DFT results

formula; space group; functional; correction by AFQMC to the cohesive energy [eV per atom]
rhombohedral Ca3PSb; R3c; AFQMC on cohesion (against r2SCAN); -0.13